With GGA-PBEsol, we obtain for YAlTa2O8 in I-4 an energy of formation of -3.10 eV/atom. With r2SCAN+D3(BJ), we obtain for ZnGa2GeO6 in P-6m2 an energy of formation of -1.72 eV/atom.